Crystal & Symmetry & Method & Alloy formation enthalpy from the R3m parent compounds Hg$_2$Cd$_3$S$_3$Te$_2$ and Hg$_2$Zn$_3$S$_3$Te$_2$ [meV atom⁻¹] \\
\hline
monoclinic Hg$_4$ZnCd$_5$S$_6$Te$_4$ & Cm, No. 8 & r2SCAN meta-GGA & -10.91 \\